First-principles data

## Y2AuCu4Ga3 (space group P-4m2)
BEEF-vdW results
DOS near EF (about ±0.4 eV): 0.544 states/eV per atom

## MgZn2O3 (space group P-3m1), (11-20) surface, 4.5 Å film
HSE06 results
specific surface energy: 2.00 J/m2

## VTi2C2 (space group C2/m, No. 12), neutral vacant vanadium site, 30-atom host supercell, chemical potentials taken from the elemental phases
PET-OMat-S (machine-learned potential) results
defect formation energy: 3.62 eV

## (100) ZnCd2Te3 surface (space group C2, No. 5), film 6.7 angstroms in thickness
HISS+SOC results
computed Eg: 2.51 eV

## orthorhombic barium disilicide, Au on the Si site (site 1 of 3), substitution level 1/32
r2SCAN+rVV10 results
total magnetic moment per cell: 1 Bohr magnetons
maximum local spin moment: 0.103 Bohr magnetons

## (100) BiLaBa surface (space group I4/mmm, No. 139), film 4.9 angstroms in thickness
PBEsol results
specific surface energy: 0.65 J/m2

## SnGa3La4 (space group Pmm2, No. 25), neutral vacant Ga site (site 1 of 3), 32-atom host supercell, chemical potentials taken from the elemental phases
PBEsol results
defect formation energy: 2.18 eV

## Mg2Ga2S2Se3 (space group P-3m1), sheet, 2 layers
HISS results
computed smallest valence-to-conduction band gap at the same k-point: 2.123 eV
harmonic mean of the directional hole effective masses: 0.375 m_0

## W3V2Ta (space group P4/mmm, No. 123), neutral C interstitial, supercell size: 24 atoms
HSE06 results
DOS near EF (about ±0.4 eV): 0.555 states/eV per atom

## Ga6InP2As5 (space group Cm, No. 8), neutral As on the Ga site (site 1 of 6), 28-atom host supercell, chemical potentials taken from the elemental phases
TPSS results
remark: doubtful: it includes the strain energy of another functional's geometry
defect formation energy: 2.28 eV

## Co2LaAsN (space group Cmcm, No. 63)
HSE06 results
maximum local spin moment: 1.860 Bohr magnetons

## SnMnCuSe4 (space group Imma, No. 74), neutral vacant Cu site, supercell size: 28 atoms
AM05 results
DOS near EF (about ±0.4 eV): 0.385 states/eV per atom
spin polarisation near the Fermi level: -15.64 %
total magnetic moment per cell: 11.1 Bohr magnetons
maximum local spin moment: 3.034 Bohr magnetons